Simulation summary

r2SCAN predicts that a dilute S impurity in Nb2HfC2 (Immm, no. 71) has a heat of solution of S on C's site of -1.01 eV, a heat of solution of S on C's site at saturation of 2.23 eV and a change of volume by one atom of S on C's site of 8.8 Å³.
r2SCAN gives a dilute S impurity in TaTiC2 (R-3m, no. 166) a heat of solution of S on C's site of -0.07 eV, a heat of solution of S on C's site at saturation of 2.20 eV and a change of volume by one atom of S on C's site of 9.6 Å³.